When an ordered monolayer of the thiol C7H8S (R-SH → RS* + ½ H2, R = benzyl) on bare Ir(111) surface (coverage 5.24 molecules nm⁻², 2 per surface cell) is calculated with rev-vdW-DF2 (remark: not checked against measurements; a thicker slab probably binds a little more strongly), the monolayer formation energy per molecule from the uncoated substrate and the vapor (negative values favorable) is -1.96 eV and the area-normalized reaction energy with respect to the uncoated substrate and the vapor (negative values favorable) is -10.3 eV/nm².

We ran LAK on r2SCAN geometries on a Ga atom (bonded to 4 O at 1.83 to 1.89 Å) (the higher in coupling of 2 such) in amorphous In-Ga-Zn oxide (In:Ga:Zn = 1:4:1) (defect-free, quenched sample 4) (remark: such values missed their lab check; a learned potential made the glass) and found that its ⁷¹Ga C_Q is 16.1 MHz.

When t-ZrO2:Ho (P42/nmc) with 18.8% Ho on the cation sublattice and 4.69% charge-compensating V_O on the O sublattice (zero stress, one Zr26Ho6O61 special quasirandom structure (SQS)) is calculated with hybrid DFT (HSE06) (remark: the same calculation in r2SCAN+rVV10 missed its lab check; the tetragonal cell is distorted, and is tetragonal only on average; nearer to cubic than to tetragonal), the mean static k value at fixed strain is 31.2, the smallest principal static relative permittivity, strain-clamped is 28.4, the intermediate principal static κ at fixed strain is 31.8 and the highest principal static relative permittivity at constant strain is 33.3.

When a Si atom (in C2H6Si; bonded to 2 C, and to 3 Rh of the surface) of the adsorbed product of the step SiMe3* → SiMe2* + Me* (earlier: SiMe3(NMe2) dissociates at its bond to NMe2) on clean Rh(111) surface (adsorption density 1.01 nm⁻²) is calculated with RPBE ΔSCF on r2SCAN+rVV10 geometries (remark: not checked against measurements; the product may have lower forms), the core-level Si 2p3/2 binding-energy shift (relative to Si bonded to N and 3 C in gaseous SiMe3(NMe2), after adding the adsorbate-free surface's work function) is -1.65 eV.

We ran ωB97M-V/SMD//B3LYP-D4 on aqueous Si-O scission with HF2⁻ as the etching species (SiF3-OSiH3 cluster for SiO2) (3 additional explicit water molecules, 1 M etchant, associative pathway, not the lowest path found) (remark: this method missed its lab check) and found that its Gibbs free energy barrier at 25 °C (largest rise from the reactants or any preceding minimum) is 25.9 kJ mol⁻¹.

When a Ga atom (bonded to 4 O; 3.50 Å from the defect) at an O vacancy (charge +2; the missing O was bonded to 1 In and 2 Zn; nearest metals Zn at 2.0 Å, In at 2.0 Å, Zn at 2.1 Å, Ga at 3.5 Å and In at 3.7 Å) in amorphous multicomponent oxide with In, Ga and Zn cations in a mole ratio of 1:2:1 is calculated with HSE06 on r2SCAN geometries (remark: such values missed their lab check; a learned potential made the glass; includes a lasting rearrangement of the glass; the sign means little, as η is near 1), the ⁷¹Ga C_Q is 19.6 MHz.

We ran HSE06-D3(BJ)//r2SCAN+rVV10 on the ligand transfer O* + Hacnac → O-H* + acnac* (acnac = 4-iminopent-2-en-2-olate), which hands acnac to a top Al atom (originally bonded to 3 O) on pristine α-Al2O3(0001) (lateral cell area of 1.37 nm²) (remark: not checked against measurements) and found that its ΔE‡ relative to the adsorbed state is 0.53 eV, its ETS − E_separated reactants is -2.16 eV and its reverse activation barrier, Ea,rev is 0.80 eV.

We ran DFT (r2SCAN) on Ce_Ti-doped TiO2 anatase (I41/amd) at 6.25% Ti-site occupancy (1.8×10^21 cm^-3) (regularly spaced neutral dopants, constrained to the pristine r2SCAN cell, no SO coupling) (remark: not checked against measurements) and found that its mean energy of the Ce f level in the conduction band (above the valence band edge) is 3.13 eV, its bottom of the Ce f level in the conduction band (above the valence band edge) is 2.75 eV, its top of the Ce f level in the conduction band (above the valence band edge) is 3.39 eV, its filling of the Ce f level in the conduction band is 0.0 % and its share on Ce of the Ce f level in the conduction band is 80 %.

When a defect pair of a silicon-on-nitrogen antisite and substitutional aluminum on the silicon site (Si_N–Al_Si) in β-Si3N4 (P63/m) (N sublattice position coordinated by 3 Si atoms, mean separation 1.74 Å, total spin magnetization 1 μB (charge state -1), 0 μB (charge state -2)) is calculated with DFT (r2SCAN) (remark: one charge is never the lowest (negative U); the pair isn't bound at some charges), the configuration coordinate displacement ΔQ for the -1/-2 transition is 2.41 amu^½ Å and the peak atomic displacement for the -1/-2 charge-state pair is 0.32 Å.

We ran transition-state theory on r2SCAN+rVV10 on Ti/Cu(110) (single adatom, 1.5% biaxial tensile strain) (remark: not checked against measurements; the adatom is metastable, as it's lower once it enters or rearranges the surface; a lower route may have been missed; the prefactor is assumed, and may be tenfold off) and found that its atomic exchange rate per path, adatom with surface atom, at 25 °C is 1.2e+07 s⁻¹, its atomic exchange rate per path, adatom with surface atom, at 100 °C is 1.4e+08 s⁻¹, its atomic exchange rate per path, adatom with surface atom, at 250 °C is 2.4e+09 s⁻¹ and its atomic exchange rate per path, adatom with surface atom, at 400 °C is 1.1e+10 s⁻¹.

We ran r2SCAN on HSE06 geometries on a defect pair of a vacancy on the boron sublattice and a nitrogen-on-boron antisite (V_B–N_B) in h-BN (P63/mmc) (at the measured lattice, charge +1, spin 1, about C2v symmetry, nucleus: N with 1 N at 1.36 Å and 2 B at 1.44 to 1.45 Å, 1.36 Å from the atom with the most spin, mean of 2 alike) and found that its ¹⁴N quadrupole coupling constant e²qQ/h is 3.42 MHz and its ∫(ρ↑ − ρ↓) dV over the atom's Voronoi cell is 0.092 electrons.

We ran LAK on r2SCAN geometries on BAs (F-43m) with Ge replacing 1.56% of the B atoms (5.7×10²⁰ cm⁻³) (regularly spaced neutral dopants, constrained to the pristine r2SCAN cell, no SO coupling) (remark: the same calculation in HSE06 missed its lab check) and found that its computed energy gap change due to doping, between the band edges of host character is -0.050 eV.

When substitutional germanium on the lead site (Ge_Pb) in orthorhombic PbZrO3 (Wyckoff 4g site, 4 O neighbours at a mean 2.50 Å, under the growth conditions most favourable to it, Δμ_Ge = -0.8 eV, Δμ_Pb = 0 eV) is calculated with r2SCAN with HSE06 band edges (remark: not checked against measurements), the defect formation energy ΔHD,q (q = +2, EF = EV) is -1.97 eV, the defect formation energy ΔHD,q (q = +1, EF = EV) is 0.21 eV, the defect formation energy ΔHD,q (q = 0, EF = EV) is 1.29 eV, the defect formation energy ΔHD,q (q = -1, EF = EV) is 5.45 eV, the defect formation energy ΔHD,q (q = -2, EF = EV) is 8.75 eV and the ΔHf (EF = E_VBM + Eg/2) is 1.29 eV.

We ran DFT (PBEsol) on the band of the Al-C stretch of CH3 bonded to Al (mixed with the rock of CH3 bonded to Al; one mode per cell) at the reacting site after the step AlMe3 → AlMe2* + Me* on Ru(0001) with 0.25 ML of O in hcp hollows, (2×2) (lateral cell size 1.0 nm²) (remark: such values missed their lab check in r2SCAN+rVV10; the product may have lower forms) and found that its harmonic wavenumber is 655 1/cm.

We ran RPBE on Mg on Si sites at the (211) twin boundary in C11b WSi2 (solute coverage of one atom per 0.85 nm²) (remark: not checked against measurements) and found that its energy change on moving the solute from a substitutional site in bulk WSi2 to the most stable segregation site is -1.04 eV.

We ran hybrid DFT (HSE06) on vanadium (V, which isn't a vacancy) on La's site in hexagonal La2O3 (P-3m1) (charge +1, spin 1/2, about Cs symmetry, nucleus: La with 7 O at 2.37 to 2.72 Å, 3.97 Å from the atom with the most spin, mean of 2 alike) and found that its ∫(ρ↑ − ρ↓) dV over the atom's Voronoi cell is 0.001 electrons.